Calculated properties

Task: estimate the PBEsol result for the neutral V_Te defect in a sheet of Ga1 Ge1 Te1 (24-atom supercell) (remark: doubtful).
Answer: electron affinity 4.6 eV

Task: estimate the PBE result for a (100) slab of Mg5ZnO6 (magnesium zinc oxide) in C2/m (t_film = 19.0 Å).
Answer: theoretical smallest direct gap 3.408 eV

Task: estimate the PET-MAD-S 1.6 (machine-learned potential) result for the neutral V_Ta defect (site 1 of 2) in Ta3TiC4 (tantalum titanium carbide) in Cmmm (32-site supercell, all Δμ = 0 relative to the elemental phases).
Answer: defect formation energy 5.0 eV

Q: What does PBE give for monoclinic Ga2O3(100) surface (t_film = 6.1 Å)?
A: The surface energy is 0.4 J/m2.

Task: estimate the PBEsol result for PdAuSn8 intermetallic in C222.
Answer: energy of formation -0.2 eV/atom

Task: estimate the WC result for Ru(111) surface in Fm-3m (t_film = 19.8 Å) (remark: doubtful: it includes the strain energy of another functional's geometry).
Answer: surface energy 2.7 J/m2

Q: What does AM05 give for Ge1 Mo1 Si3 W1(010) surface in Amm2 (t_film = 6.8 Å)?
A: The density of states within about 0.2 eV of the Fermi level is 0.697 states/eV per atom.

Q: What does AM05 give for a (010) slab of PtPdGe2 (platinum palladium germanide) in Pmc21 (t_film = 12.3 Å)?
A: The density of states within about 0.2 eV of the Fermi level is 0.470 states/eV per atom.

Task: estimate the PBEsol result for As4 Ga5 Sb1 in Cm.
Answer: shortest distance between two atoms 2.447 Å

Task: estimate the PBEsol result for Al1 As2 Ga1 In1 P1 in Cc.
Answer: hole mass (harmonic mean over directions) 0.147 m_e and energy of mixing from In2AlPAs2 and Ga2AlPAs2 in the Cm structure 3.557 meV/atom

Q: What does PBE+D3(BJ) give for the neutral Mo_W defect in Mo1 S2 Se2 W1 in P3m1 (24-atom supercell)?
A: The mean outward shift of the defect site's first shell of neighbours is -0.003 Å and the largest shift of a host atom is 0.006 Å.

When bulk PbS (galena, Fm-3m) is measured, the band gap is 0.4 eV.
Q: What does HSE06@PBE give for a (001) slab of galena (PbS) in Fm-3m (t_film = 5.9 Å)?
A: The theoretical band gap is 2.3 eV.

Task: estimate the PBEsol result for CsCl-type ScAg(110) surface (t_film = 7.2 Å).
Answer: surface energy 1.3 J/m2

Task: estimate the vdW-DF result for the (100) surface of Co2Pd in Immm (6.5 Å film) (remark: doubtful: it includes the strain energy of another functional's geometry).
Answer: surface energy 1.9 J/m2

Task: estimate the PBE result for the Ba_Cs defect (15-fold site) in Cs4PdPtC4 (cesium palladium platinum carbide) in P-3m1 (doped with 8.33% barium).
Answer: lattice constant a 5.696 Å, lattice constant c 10.54 Å, mean distance from the doped site to its 15 nearest neighbours 3.737 Å and change in volume per atom -2.091 %

Task: estimate the PBE result for ZrTi2N3 (zirconium titanium nitride) in Immm.
Answer: density of states within about 0.2 eV of the Fermi level 0.401 states/eV per atom